At the DFT (PBEsol) level, MgRu2CoC [P4/mmm] shows a near-Fermi-level density of states (DOS, window half-width ≈ 0.2 eV) of 0.982 states/eV per atom, an isotropic shear modulus μ (Hill approximation) of 134.3 GPa, an isotropic Young's modulus in the Voigt–Reuss–Hill (VRH) scheme of 338.8 GPa, a second-order elastic constant C11 of 522.0 GPa, a second-order elastic constant C12 of 103.6 GPa and a second-order elastic constant C13 of 117.6 GPa.